With GGA-PBEsol, we obtain for neutral N(i) in Ir (supercell size: 27 atoms) an average DOS within approximately ±0.4 eV of the Fermi level of 0.909 states/eV per atom. Calculations on trigonal MgS3Se3Sn2Zn3 [P31m, #157] with HSE06@PBE yield a calculated band gap of 1.26 eV. When Al2Ca (Fd-3m) is measured, the density is 2.405 g/cm³ (X-ray density). With GGA-PBEsol, we obtain for tetragonal Al2Ca [I41/amd, #141] a cell length a of 5.621 Å, a lattice parameter c of 7.935 Å, a ρ_calc of 2.492 g/cm3, an average nearest-neighbor distance ⟨d_NN⟩ of 2.969 Å and a mean separation ⟨d⟩ between aluminum and its 6 closest neighbors of 2.809 Å. Calculations on a tetragonal F2Sn(001) slab [P41212, #92] (8.5 Å thick layer) with GGA-PBE yield an average nearest-neighbor distance ⟨d_NN⟩ of 2.100 Å, a geometric slab thickness excluding atomic radii of 7.108 Å and a smallest interatomic separation of 2.099 Å.